The reaction GaH(g) + H* → GaH2* (insertion in a surface bond) at a surface N atom on H-covered AlN(000-1) (H on three top atoms in four, 1.00 nm² cell) was studied in r2SCAN+rVV10, where its bond distance of the new Ga-N bond in the product state equals 2.07 Å and its bond distance of the new Ga-H bond in the product state equals 1.57 Å.